* titanium gallium antimonide Ti5GaSb2 [I4/mcm, No. 140], (110) slab, top layer Ti2Sb2, then 2 Ti: r2SCAN E_vac − EF 3.9 eV
* yttrium platinum sulfide Y4PtS2 [Cmcm, No. 63], (001) slab, top layer S, then Y and S: r2SCAN E_vac − EF 3.9 eV
* rutile CrO2 [P42/mnm], (110) surface, ending in O over Cr2O2: r2SCAN E_vac − EF 6.2 eV
* SrCoRuO6 [P312], (10-11) surface, ending in half a plane of O over 2 O and Ru: r2SCAN+U E_vac − EF 6.5 eV